Calculated properties

DFT-PBEsol gives HoFe3BC (P63/mmc) a density of states within about 0.4 eV of the Fermi energy of 1.385 states/eV per atom, a spin polarization around the Fermi energy of -61.65 %, a max. atomic spin moment ms of 3.662 μB and a mixing enthalpy with respect to P6/mmm HoFe3B2 and P6/mmm HoFe3C2 of 4.902 meV per atom. DFT-PBEsol gives Pt3CoFe2 (P4/mmm, #123) an E_form of -0.2 eV/atom. DFT (LDA) gives a RhZnYGe2(100) slab (I-4m2, #119) (film 6.0 angstroms in thickness) a work function of 4.4 eV. PET-OMat-S (machine-learned potential) gives a neutral actinium vacancy (V_Ac) in Zn2AcPN4 (I-42m, #121) (32-atom cell, chemical potentials of the pure elements) a defect formation enthalpy ΔHf of 7.0 eV. HSE12+SOC gives a (010) surface slab of OsTe2 (roughly 13 Å in thickness, outermost Te sites occupied by S) (remark: doubtful: this k-mesh is coarse for a metal) a work function of 4.8 eV. DFT (LDA) predicts that AuAgCoY8 (Cm, #8) has a density of states within about 0.4 eV of the Fermi energy of 1.003 states/eV per atom. WC predicts that thallium-site cadmium (Cd_Tl) (next to 3 F and 3 O) in Tl3TeO3F3 (R3, #146) (substituted fraction x = 1/9) has a total magnetic moment per cell of 0.998 μB and a max. atomic spin moment ms of 0.170 μB. DFT (r2SCAN) gives nitrogen-site carbon (C_N) (site 3 of 3) in B3N2P (C222, #21) (substituted fraction x = 1/8) a substitution energy of 2.2 eV. DFT (LDA) predicts that P substituting for O (1-fold site) in Bi2TiO5 (Cmc21) (1 in 20) (remark: doubtful: it includes the strain energy of another functional's geometry) has a substitution energy of 6.3 eV. r2SCAN+rVV10+SOC gives CuPdHf2 (P4/mmm, #123) a density of states within about 0.4 eV of the Fermi energy of 0.857 states/eV per atom. AM05 gives a NbYN2(100) slab (Pnma, #62) (film 11.2 angstroms in thickness) a work function of 3.3 eV. PBEsol+SOC predicts that CsPrZnTe3 (Cmcm) has a density of states within about 0.4 eV of the Fermi energy of 0.944 states/eV per atom, a max. atomic spin moment ms of 1.940 μB and a largest single-atom μ_orb (magnitude) of 1.613 μB. mTASK predicts that an InPd2Zr3(110) slab (P4/mmm, #123) (film 8.9 angstroms in thickness) has a work function of 3.3 eV. DFT (r2SCAN) gives Nb substituting for Ti in TiV2 (Fd-3m) (1 in 8) a lattice parameter a of 7.092 Å, a ⟨d⟩ from the doped site to its 16 NNs of 2.999 Å and a lattice volume change on a per-atom basis of -0.004 %. MS-B86bl gives a Sc2GeTe(11-20) slab (R3m, #160) (film 7.9 angstroms in thickness) (remark: doubtful: it includes the strain energy of another functional's geometry) a specific surface energy of 1.1 J m⁻². DFT (r2SCAN) gives WZnSe4 (Pnc2, #30) a lattice parameter a of 6.522 Å, a b of 5.484 Å, a cell length c of 7.285 Å, a density of 7.204 g/cm3, an avg. NN distance rNN of 2.493 Å and an avg. distance from Zn to its 6 NNs of 2.611 Å. hybrid DFT (HSE06) gives the (010) surface of AgCuNiSn (Ama2) (13.4 Å film) (remark: doubtful: it includes the strain energy of another functional's geometry) a specific surface energy of 0.8 J m⁻². DFT (r2SCAN) predicts that a NiSiP2(11-20) slab (P3m1, #156) (film 8.6 angstroms in thickness) has an avg. NN distance rNN of 2.191 Å, a film thickness measured between the outermost atomic centers of 6.947 Å and a shortest nearest-neighbor distance of 2.122 Å. DFT (r2SCAN) gives a VRb2Se5(001) slab (C2, #5) (film 4.9 angstroms in thickness) (remark: not the ground state) an avg. NN distance rNN of 2.552 Å, a film thickness measured between the outermost atomic centers of 2.715 Å and a shortest nearest-neighbor distance of 2.218 Å. DFT-PBEsol gives an ordered Hf0.5Ti1.5Mn(110) slab (P4/mmm, #123) (film 8.5 angstroms in thickness) a density of states within about 0.2 eV of the Fermi energy of 1.188 states/eV per atom. DFT (r2SCAN) predicts that neutral titanium on the iron site (Ti_Fe) in Al2CuRh2FeTi2 (P-4m2, #115) (calculated in a cell of 32 atoms) (remark: doubtful) has a density of states within about 0.4 eV of the Fermi energy of 0.445 states/eV per atom, a spin polarization around the Fermi energy of 13.09 %, a total magnetic moment per cell of 3.604 μB and a max. atomic spin moment ms of 1.629 μB. DFT (LDA) predicts that Cs4BeAs2 (R-3m) has a mean atomic volume of 39 A^3/atom. DFT-PBEsol gives Ti3Co2 (P4/mmm) (remark: doubtful) a density of states within about 0.4 eV of the Fermi energy of 1.107 states/eV per atom. DFT-PBEsol predicts that CoAgCuCa2O2S2 (I-4m2, #119) (remark: doubtful) has a max. atomic spin moment ms of 1.576 μB. DFT (r2SCAN) predicts that yttrium-site hafnium (Hf_Y) in YLaMg4 (F-43m, #216) (substituted fraction x = 1/8) has a density of states within about 0.4 eV of the Fermi energy of 0.939 states/eV per atom. HSE06@PBE gives a Ga5NP4(100) slab (Imm2, #44) (film 7.4 angstroms in thickness) a calculated band gap Eg of 2.3 eV. HSE12s predicts that the (010) surface of CdHg2SeTe2 (Cmc21) (3.9 Å film) has a calculated Eg^dir of 1.881 eV. hybrid DFT (HSE06) predicts that Bi3Ir4AsS4 (R3, #146) has a Debye temperature ΘD from the average sound velocity of 348.6 K. r2SCAN+rVV10 gives neutral aluminum on the platinum site (Al_Pt) in AlPt3Sc2 (R-3m, #166) (24-atom cell, chemical potentials of the pure elements) a defect formation enthalpy ΔHf of 0.6 eV. DFT (r2SCAN) gives an Al8Rh(101) slab (I4/mmm, #139) (film 10.7 angstroms in thickness) a calculated band gap Eg of 0.0 eV. hybrid DFT (HSE06) gives an AgMo3(010) slab (Cmmm, #65) (film 4.3 angstroms in thickness) a density of states within about 0.2 eV of the Fermi energy of 0.594 states/eV per atom. hybrid DFT (HSE06) predicts that oxygen-site phosphorus (P_O) in Bi2Sr2O2S3 (C2/m, #12) (substituted fraction x = 1/6) has a calculated largest gap near EF of 1.283 eV, a calculated ε(lowest unoccupied) − ε(highest occupied) of 1.283 eV, a total magnetic moment per cell of 1 μB and a max. atomic spin moment ms of 0.517 μB.